Computed values

Ta$_2$GaC (R$\bar{3}$m, #166); r2SCAN meta-GGA; density: 12.82 g/cm^3; mean nearest-neighbour distance: 2.336 Å; lattice parameter a: 3.122 Å; cell length c: 20.43 Å; smallest separation between any gallium atom and another atom: 2.845 Å; vs lab value: Ta2GaC (P63/mmc): density = 13.05 g/cm³ (theoretical density from lattice parameters)
Pt$_5$Ge (P$\bar{1}$, #2); HSE12s; calculated bandgap energy: 0.0 eV
Mg$_4$AlSn (P4/mmm, #123); r2SCAN+SOC; V/N: 25 A^3/atom
CsCoS2 (Immm); HSE06 hybrid DFT (remark: doubtful); calculated bandgap energy: 1.0 eV